First-principles data

Ta2W5 in R-3m; PBEsol; lowest optical-branch frequency at the BZ center (negative for an imaginary mode): 133.8 1/cm; phonon-limited basal-plane resistivity at 300 K: 4.200 μΩ cm; 300 K lattice-scattering resistivity along c: 4.753 μΩ cm; electron-phonon interaction constant lambda: 0.174; electron mean free path at 300 K: 24.20 nm
Pd9Cd2In in P-3m1; PBEsol; bulk modulus: 170 GPa
ordered InBr0.25Cl0.75 in Cm; r²SCAN; average high-frequency dielectric constant: 6.052; directionally averaged long-wavelength refractive index: 2.460
ScVF6 in Fm-3m; vdW-DF-cx (remark: doubtful: the cell and its end members may not have kept one structure); excess enthalpy over a mechanical mixture of Pm-3m VF3 and Pm-3m ScF3: 20.93 meV per atom